Calculated properties

Task: estimate the a calculation of effective masses (r²SCAN on HSE06's structure, without spin-orbit coupling) result for the rubidium rhodium indium hydride Rb$_{2}$RhInH$_{6}$ in Fm$\bar{3}$m.
Answer: average hole effective mass 0.18 m₀, m*$_{DOS}$,e 5.33 m₀, electron effective mass in the lightest direction 0.36 m₀, electron effective mass in the heaviest direction 0.36 m₀, splitting between the lowest and next conduction bands at the conduction band minimum 0.80 eV and valence-band DOS effective mass 0.53 m₀

Task: estimate the r²SCAN, averaged at 300 K result for the potassium rhodium indium hydride K$_{2}$RhInH$_{6}$ in Fm$\bar{3}$m.
Answer: average hole effective mass 0.08 m₀

Q: What does r²SCAN+rVV10, averaged at 300 K give for the sodium strontium antimonide NaSrSb in Pnma?
A: The average hole effective mass is 0.68 m₀.

Q: What does a calculation of effective masses (r²SCAN on HSE06's structure, without spin-orbit coupling) give for antiperovskite Mg$_{3}$AsN?
A: The average hole effective mass is 0.60 m₀, the m*$_{DOS}$,e is 0.77 m₀, the electron effective mass in the lightest direction is 0.33 m₀, the electron effective mass in the heaviest direction is 0.33 m₀, the splitting between the lowest and next conduction bands at the conduction band minimum is 0.00 eV and the valence-band DOS effective mass is 1.27 m₀.

Q: What does a calculation of effective masses (r²SCAN on HSE06's structure, without spin-orbit coupling) give for calcite-type AlBO$_{3}$?
A: The average hole effective mass is 1.87 m₀, the m*$_{DOS}$,e is 1.59 m₀, the electron effective mass in the lightest direction is 1.02 m₀, the electron effective mass in the heaviest direction is 1.08 m₀, the splitting between the lowest and next conduction bands at the conduction band minimum is 1.51 eV and the valence-band DOS effective mass is 3.67 m₀.

Q: What does a calculation of effective masses (r²SCAN on HSE06+D3's structure, without spin-orbit coupling) give for Cl4 Nb1 O1 Rb1 in C2?
A: The average hole effective mass is 3.86 m₀, the m*$_{DOS}$,e is 3.23 m₀, the electron effective mass in the lightest direction is 1.14 m₀, the electron effective mass in the heaviest direction is 9.99 m₀, the splitting between the lowest and next conduction bands at the conduction band minimum is 0.83 eV and the valence-band DOS effective mass is 11.56 m₀.

Q: What does a calculation of effective masses (r²SCAN on HSE06's structure, without spin-orbit coupling) give for Li2GeTeO6 in R3?
A: The average hole effective mass is 6.31 m₀, the m*$_{DOS}$,e is 0.55 m₀, the electron effective mass in the lightest direction is 0.49 m₀, the electron effective mass in the heaviest direction is 0.75 m₀, the splitting between the lowest and next conduction bands at the conduction band minimum is 3.21 eV and the valence-band DOS effective mass is 19.39 m₀.

Task: estimate the r²SCAN, averaged at 300 K result for the calcium zinc tin phosphide CaZnSn$_{2}$P$_{4}$ in I$\bar{4}$.
Answer: average hole effective mass 1.22 m₀